Within r²SCAN, rutile germanium(IV) oxide (space group P4_2/mnm) is found to have an elongation ratio of the Wulff shape of 1.6, a particle flatness (Wulff model) of 1, a percentage of total facet area from the dominant form in the equilibrium morphology of 27 %, a Wulff-shape surface energy Σγ_hkl A_hkl/ΣA_hkl of 1.404 J/m², a ΔEf (5 nm particle) of -1.713 eV atom⁻¹ and a Wadell sphericity of the Wulff polyhedron of 0.93.
The (110) face of IrLaO4 (space group P2_1/c) was studied in r²SCAN, where its specific surface energy equals 1.13 J/m².
Within r2SCAN+rVV10, the (100) face of fcc elemental rhodium is found to have a specific surface energy of 3.08 J/m².
Within an estimate of Ce³⁺'s light (r2SCAN+U ΔSCF and a learned potential's force constants, scaled to measurement), SrCsH3 (space group Pm-3m) is found to have an estimated Ce³⁺ 5d–4f photoluminescence (PL) energy of 2.15 eV.
Cu2AgPSe4 (space group I-42m) was studied in HSE06, where its theoretical bandgap equals 1.25 eV.
A dilute solid solution of germanium in alpha-titanium aluminium carbide 312 was studied in PBEsol, where its ΔH_sol(Ge on C site) equals 2.00 eV, its ΔH_sol(Ge on C site) at saturation equals 3.40 eV and its Ge_C defect relaxation volume ΔV_rel equals 13.3 Å^3.
Within r²SCAN, osarsite (OsAsS) (space group P21/c) is found to have a ρ of 10.02 g/cm^3, an energy relative to competing phases of -49 meV atom⁻¹ and an E_coh of 5.05 eV atom⁻¹. As measured, OsAsS (P21/c) has a density of 10.07 g/cm³ (arsenopyrite type, 298 K, X-ray density).
NaRh2Sb (space group Fm-3m) was studied in r2SCAN+rVV10, where its shear modulus of elasticity equals 48 GPa and its modulus of elasticity in tension equals 130 GPa.